δ-TaN (Fm3̄m) by r2SCAN => energy of formation -0.96 eV/atom; vs observed: TaN (hexagonal): formation enthalpy -251 kJ/mol (298 K)
CsAsO₂ (C2/c) by r2SCAN+rVV10 => energy of formation -1.61 eV/atom
BiTa₂Se₄ (R3̄m) by r2SCAN+D4 => energy of formation -0.79 eV/atom
RbTlCl₂ (R3̄m) by r2SCAN+rVV10 => energy of formation -1.72 eV/atom
SrAu₂Al (P6₃/mmc) by r2SCAN+rVV10 => energy of formation -0.66 eV/atom
LaIrGe (I4₁md) by r2SCAN => energy of formation -0.93 eV/atom
alpha-SnSe (Pnma) by r2SCAN+rVV10 => energy of formation -0.47 eV/atom; vs observed: formation enthalpy -94.1 kJ/mol, or -0.488 eV/atom (298 K)
PtGeP (P2₁/c) by r2SCAN => energy of formation -0.53 eV/atom
AcBO₃ (R3m) by r2SCAN => energy of formation -3.30 eV/atom
LiNbSiAs (P4/nmm) by r2SCAN => energy of formation -0.63 eV/atom
KY2CuS4 (Cmcm) by r2SCAN+rVV10 => energy of formation -1.95 eV/atom
SrAgAsO₄ (Cmcm) by HSE06 => energy of formation -1.71 eV/atom
BaRu2Sn2 (Fddd) by r2SCAN => energy of formation -0.27 eV/atom
Gd2S3-type Y2O3 (Pnma) by r2SCAN => energy of formation -3.77 eV/atom; vs observed: Y2O3 (cubic, Ia-3): formation enthalpy -455.4 kcal/mol (298 K)
Al₂CF₂ (P3̄m1) by r2SCAN+D4 => energy of formation -1.90 eV/atom
WMoS₄ (P6̄m2) by r2SCAN+D4 => energy of formation -0.94 eV/atom
KTaTe₂ (P6̄m2) by HSE06+D3 => energy of formation -0.71 eV/atom
In₂GaS₃ (Cm) by HSE06 => energy of formation -0.67 eV/atom
MgF₂ (I4₁/amd) by r2SCAN+rVV10 => energy of formation -3.82 eV/atom; vs observed: MgF2 (P42/mnm): formation enthalpy -1113 kJ/mol (298 K)
Rb2PtCl4 (P4/mmm) by r2SCAN => energy of formation -1.59 eV/atom
Na6OS2 (P-62m) by r2SCAN => energy of formation -1.20 eV/atom
Na4HgAs2 (R-3m) by r2SCAN+rVV10 => energy of formation -0.49 eV/atom
KLi3P (P-3m1) by r2SCAN+rVV10 => energy of formation -0.53 eV/atom
YGe₂ (Cmmm) by r2SCAN => energy of formation -0.61 eV/atom
NiRuIr2 (I4/mmm) by PBEsol => energy of formation 0.02 eV/atom
MoSI (F-43m) by r2SCAN => energy of formation -0.73 eV/atom
Tl₂Ni₂Te₃ (I4/mmm) by r2SCAN+rVV10 => energy of formation -0.20 eV/atom
Hf₃Pd₄Bi₄ (I4̄2m) by r2SCAN => energy of formation -0.51 eV/atom
MgAgGa (Pnma) by r2SCAN => energy of formation -0.14 eV/atom
SrPdP (P6̄m2) by r2SCAN => energy of formation -1.12 eV/atom
CsCd₂ (P4/nmm) by r2SCAN => energy of formation -0.08 eV/atom
ScTaS₄ (P2/m) by optB86b-vdW => energy of formation -1.41 eV/atom